Computed values

Formula	System	Functional	Result
reactant complex (RC) for MoCl5 + Si(OH)(OSiH3)3 → Mo(OH)Cl4 + SiCl(OSiH3)3 in the gas phase	doublet; second reactant: a molecular model of a lone silanol; surface modeled: silica	ωB97X-D3(BJ)	entropy change from the isolated reactants at 298 K and 1 bar -203.3 J/(mol K); net charge of the first reactant fragment from Hirshfeld population analysis -0.05 e; integrated spin density on the atoms of reactant 1 0.98
pre-reactive complex for the protonolysis reaction BBr3 + CH3OH → BBr2OCH3 + HBr in the gas phase	singlet	ωB97X-D3(BJ)	entropy change from the isolated reactants at 298 K and 1 bar -155.1 J/(mol K); net charge of the first reactant fragment from Hirshfeld population analysis -0.37 e